Calculated properties

formula & space group & case & theory & result & observed \\
\hline
spinel ZnGa2O4 & Fd-3m & - & DFT-r2SCAN & theoretical density 6.18 g/cm^3; energy relative to competing phases -54 meV atom⁻¹; cohesive energy 4.66 eV atom⁻¹ & density 6.17 g/cm³ (spinel, single crystal) \\
Sc4HfN5 & C2/m & neutral N vacancy, N-rich & DFT-r2SCAN & formation energy E$_{f}$ 4.46 eV & - \\
HgSbP & P3m1 & - & r2SCAN+D4 & incompressibility 22 GPa & - \\
Y$_{2}$NiZn & P2$_{1}$/m & - & DFT-r2SCAN & incompressibility 67 GPa & - \\
Cu$_{2}$Au$_{6}$Ga & P4$_{2}$/mnm & neutral Cu vacancy & DFT-r2SCAN & vacancy-induced change in total magnetic moment 0.00 Bohr magnetons & - \\
ordered Hg$_{0.5}$Cd$_{0.5}$Te & R3m & - & DFT-r2SCAN & theoretical density 6.67 g/cm^3; energy relative to competing phases 4 meV atom⁻¹; cohesive energy 1.90 eV atom⁻¹ & - \\
Bi$_{2}$FeGaO$_{6}$ & P1 & - & DFT-r2SCAN & maximum on-site magnetic moment 3.65 Bohr magnetons; saturation magnetization 0.00 T; energy by which FM order is favored over the best competing order -105 meV per magnetic atom & - \\
olivine magnesium orthogermanate & - & neutral O vacancy, O-rich conditions & DFT-HSE06 & formation energy E$_{f}$ 4.17 eV & - \\
SnGeS4 & I-4 & (112) surface & DFT-r2SCAN & surface energy per unit area 0.36 J/m2 & - \\
Pu2Pt3 & Fdd2 & - & DFT-r2SCAN & enthalpy of formation -0.99 eV atom⁻¹ & - \\
Hf$_{5}$Si$_{4}$ & P4$_{1}$2$_{1}$2 & N interstitial & DFT-r2SCAN & single-atom nitrogen binding energy in the host 1.33 eV; V(host + one N atom) − V(host) 5.6 Å³; change in total magnetic moment of the cell on adding one N atom 0.00 Bohr magnetons & - \\
NiSnF$_{4}$ & C2/c & - & DFT-HSE06 & magnetic moment per atom 0.00 μ_B/atom & - \\
CoCu3Al4 & P4/mmm & (104) surface & DFT-r2SCAN & non-dissociative NH$_{3}$ adsorption energy with the r2SCAN functional -0.71 eV & - \\
L12 TaIr$_{3}$ & - & - & DFT-r2SCAN & enthalpy of formation -0.75 eV atom⁻¹ & - \\
La$_{3}$Au$_{3}$Bi$_{4}$ & I$\bar{4}$3d & - & DFT-r2SCAN & enthalpy of formation -0.94 eV atom⁻¹ & - \\
ordered Hf$_{0.5}$Zr$_{0.5}$O$_{2}$ & P$\bar{4}$m2 & Si interstitial & r2SCAN, against HSE06's band edges & donor transition level below the conduction band minimum 1.13 eV; depth ΔE of the deepest defect level from the closer of E$_{c}$ and E$_{v}$ 1.35 eV & - \\